[ωB97M-V//r²SCAN+rVV10 with a CCSD(T) cluster correction] amorphous SiO2 surface with an OH density of 4.1 nm⁻², etch step (*O)3Si(OH) + HF(g) → (*O)3SiF + H2O(g) (HF replacing OH, with a neighbouring group of the surface as the proton's relay), site with one Si atom initially bonded to four O atoms (1.60, 1.63, 1.64, 1.64 Å), 1.45 nm² surface cell (remark: r2SCAN+rVV10 missed its lab check on barriers; one patch of a glass that a learned potential made; one site of one small amorphous model; the surface is metastable, as it has a lower form): activation energy Ea, referenced to the adsorbed state = 1.60 eV, saddle-point energy relative to the separated reactants = 1.07 eV, activation energy of the reverse reaction, measured from the adsorbed products = 1.60 eV